FePd2Ga in P4/mmm by GGA-PBEsol => cell volume per atom 13.8 A^3/atom
LuVPO in Pmma, #51, (100) in-plane biaxial strain of +2%, no out-of-plane cell relaxation by HSE => mean nearest-neighbor separation 2.271 angstrom, smallest first-neighbour distance of lutetium 2.140 angstrom, maximum distance from Lu to its first-shell neighbors 2.140 angstrom